Calculated properties

## spinel CdAl2O4 (Fd-3m), (331) surface
r2SCAN results
remark: may be polar
surface formation energy: 1.6 J/m²